Computed values

gaseous VO(OiPr)⁻, quartet, anion of: isopropoxooxovanadium by ωB97X-D3(BJ) -> zero-point energy 2.718 eV
CN* adlayer on HfSi(210) (Si termination, b < c < a), lateral cell area: 1.07 nm² by r2SCAN+rVV10//rev-vdW-DF2 (remark: not checked against measurements; the surface itself rearranges; at best metastable in rev-vdW-DF2; may be far too high, as forms that rebuild the surface were set aside) -> adlayer formation energy per adsorbate at 11.2 nm⁻², from CH4(g), NH3(g) and H2(g) 3.08 eV
F_O in the TaN(001)/a-Al2O3/TaN(001) stack, at interface 1, 2.0 Å away from the last atomic plane of the electrode, bonded to 2×Al and 1×Ta, 8.0×10¹³ cm⁻² by DFT-PBEsol (remark: one site in one model) -> ΔN_Bader of the electrode due to the defect (positive for electrons gained) 0.52, net Bader charge of the F atom -0.89 e
dissociative ionization of gaseous MoCl2(CO)3 into MoCl(CO)3 + Cl⁺ + 2 e⁻ by electron impact by PBE0-D3(BJ)//ωB97X-D3(BJ) (remark: not checked against measurements; a ground state's spin is unsure) -> thermodynamic threshold (T = 0 K) 16.02 eV
surface reaction CH3CHC_ads → CH2CHC_ads + H_ads on single-crystal Ru(0001) by harmonic transition-state theory on r2SCAN+rVV10//rev-vdW-DF2 (remark: the same calculation in rev-vdW-DF2 missed its lab check on barriers) -> log10 of the forward rate coefficient in s⁻¹ at 200 °C 6.7, log10 of the forward rate coefficient in s⁻¹ at 300 °C 7.8, log10 of the forward rate coefficient in s⁻¹ at 400 °C 8.5, log10 of the reverse reaction rate per site in s⁻¹ at unit coverages and 300 °C 4.6
O abstraction from HCOOH* to give CHOH* and O* on Mo(110) bearing 1.7 PhEt per nm², 1.75 nm² cell, PhEt: ethylbenzene by rev-vdW-DF2 (remark: this method missed its lab check on clean surfaces' barriers; the search may have missed a lower arrangement of the layer; the clean surface's cell may differ in width) -> transition-state destabilization relative to the clean surface, both energies referenced to the gas (positive = less stable) 0.14 eV
amorphous Ga-Zn-O with Ga:Zn = 5:1, Ga atom (bonded to 4 O; to 5 O without the defect; 2.18 Å from the defect) at an O vacancy (charge 0; the missing O was bonded to 3 Ga; nearest metals Ga at 1.5 Å, Ga at 1.6 Å, Ga at 2.2 Å, Ga at 3.4 Å and Ga at 3.7 Å) by DFT-r2SCAN (remark: such values missed their lab check; a learned potential made the glass) -> ⁷¹Ga quadrupole coupling constant (C_Q) 22.3 MHz, quadrupolar asymmetry 0.72
fragmentation of adsorbed CH2CHCH into C2H2 and CH2 adspecies on Si-terminated CoSi2(111) by harmonic transition-state theory on optB88-vdW//rev-vdW-DF2 (remark: the same calculation in rev-vdW-DF2 missed its lab check on barriers) -> log10 of the forward rate coefficient in s⁻¹ at 200 °C 2.9, log10 of the forward rate coefficient in s⁻¹ at 300 °C 4.6, log10 of the forward rate coefficient in s⁻¹ at 400 °C 5.9, log10 of the reverse reaction rate per site in s⁻¹ at unit coverages and 300 °C 4.4
a-InGaZnO (In:Ga:Zn = 2:3:1), Ga atom (bonded to 4 O; 3.87 Å from the defect) at interstitial H (charge -1; as H on metal; nearest metals In at 1.8 Å, Ga at 1.8 Å, Zn at 2.8 Å, Ga at 3.0 Å and In at 3.1 Å) by DFT-r2SCAN (remark: such values missed their lab check; a learned potential made the glass; usually not the lowest form at this charge) -> ⁷¹Ga quadrupole coupling constant (C_Q) 6.2 MHz, quadrupolar asymmetry 0.35
4H-SiC [P63mc], Co on C's site, 4H polytype, quasi-cubic (k) C site, charge +1, Co relaxed off the site, like an interstitial beside a vacancy, no free-carrier scattering, 1e20 defects/cm³, averaged over directions by r2SCAN + T-matrix and Boltzmann transport (remark: this method missed its lab check on dopants that give free carriers; the defect's scattering is probably a little low) -> κ_lat at 300 K with the defect modeled as a pure force-constant perturbation 163 W/m-K
InGaZnO4 in the amorphous phase, O atom (bonded to 2 In, 1 Ga and 1 Zn; 3.15 Å from the defect) at an O vacancy holding two H (charge 0; as two H on metals; the missing O was bonded to 1 Ga and 3 Zn; nearest metals Zn at 1.7 Å, Zn at 1.9 Å, Zn at 2.5 Å, Ga at 3.1 Å and In at 3.4 Å) by DFT-r2SCAN (remark: not checked against measurements; a learned potential made the glass; with the core hole its sign may differ) -> O 1s XPS binding energy shift (initial-state approximation) referenced to the mean of all O sites in the defect-free film -0.43 eV, initial-state chemical shift of the O 1s XPS binding energy from the same atom's defect-free value -0.10 eV
OsSi [Pm-3m], interstitial Os by DFT-r2SCAN (remark: not checked against measurements; a lower path may exist; uses lower magnetic states in which it wasn't relaxed) -> migration volume ΔVm 1.3 Å3, Vineyard attempt frequency 2.2 THz, absolute value of the saddle-point imaginary phonon frequency 1.9 THz
HfZrO4 [Pc], vacancy of O next to interstitial H, polar orthorhombic phase, Hf and Zr in alternate (001) planes, charge -3, at a 3-fold site of O, C1 symmetry, local vibrational mode: the 2nd highest of 3 by RPBE at r2SCAN's lattice -> ω_harm (96-site cell, 1 k-point) 1173 cm-1
amorphous In-Ga-Zn oxide (In:Ga:Zn = 1:1:4), H atom (neighbours Ga at 1.56 Å (which has 3 O); nearest O at 2.71 and 2.82 Å) at an O vacancy holding one H (charge -1; as H on metal; the missing O was bonded to 1 Ga and 3 Zn; nearest metals Ga at 1.7 Å, Zn at 2.0 Å, Zn at 2.5 Å, Zn at 2.6 Å and Zn at 3.3 Å) by LAK on r2SCAN geometries (remark: such values missed their lab check, which had only other elements; a learned potential made the glass; it may ionize in a larger cell; metals trap two of the electrons, and in HSE06 such forms are almost never as stable as charge +1; includes a lasting rearrangement of the glass) -> NQCC C_Q for ²H 0.080 MHz, quadrupolar asymmetry 0.09
SiMe2(NMe2)2 adsorbed on bare rutile SnO2(110), not dissociated, surface concentration 0.78E14 cm-2 by r2SCAN+rVV10 (remark: at best metastable, as a reacted form is lower in r2SCAN+rVV10) -> q_ads (Bader, net) 0.30 e, E_vac(after adsorption) − E_vac(before adsorption) -1.75 eV
BHCl adsorbed on Co(0001) by rev-vdW-DF2 -> total net Bader charge summed over the adsorbate atoms -0.24 e, ΔΦ upon adsorption (1 adsorbate per 0.85 nm²) 0.04 eV, largest harmonic frequency of the adsorbed species 1801 cm-1